First-principles data

orthorhombic Fe<sub>2</sub>Mn<sub>2</sub>Sr<sub>6</sub>O<sub>13</sub> (space group #65) by r2SCAN+U → G-modulus 79 GPa, Young's modulus of elasticity 199 GPa
orthorhombic Y<sub>8</sub>SrSi<sub>9</sub> (space group #63) by LDA → G-modulus 64 GPa, Young's modulus of elasticity 154 GPa
triclinic ZrMg<sub>4</sub>N<sub>4</sub> (space group #2) by r²SCAN → G-modulus 57 GPa, Young's modulus of elasticity 146 GPa
orthorhombic Mn<sub>4</sub>SiB<sub>4</sub> (space group #71) by r²SCAN → G-modulus 165 GPa, Young's modulus of elasticity 395 GPa
orthorhombic Ni<sub>2</sub>CoTa (space group #59) by r²SCAN → G-modulus 99 GPa, Young's modulus of elasticity 260 GPa
MgSc2HfTe6 (space group Fdd2) by r2SCAN+rVV10 → G-modulus 28 GPa, Young's modulus of elasticity 68 GPa
rhombohedral In<sub>14</sub>Mg<sub>9</sub>GeS<sub>32</sub> (space group #160) by r²SCAN → G-modulus 27 GPa, Young's modulus of elasticity 72 GPa
Y3CuO6 (space group P-1) by r²SCAN → G-modulus 68 GPa, Young's modulus of elasticity 178 GPa
Ti5ReO12 (space group P-1) by r2SCAN+U → G-modulus 72 GPa, Young's modulus of elasticity 191 GPa
triclinic copper chromate (space group #2) by r2SCAN+U+rVV10 → G-modulus 32 GPa, Young's modulus of elasticity 84 GPa
Pb5ZrTi4O15 (space group Cmm2) by r²SCAN → G-modulus 46 GPa, Young's modulus of elasticity 117 GPa
trigonal Sc<sub>4</sub>K<sub>2</sub>S<sub>5</sub> (space group #164) by r2SCAN+rVV10 → G-modulus 12 GPa, Young's modulus of elasticity 34 GPa